Computed values

With hybrid DFT (HSE06), we obtain for the Sc-Nb-In compound ScNbIn [I4mm] an E_f of -0.1 eV atom⁻¹.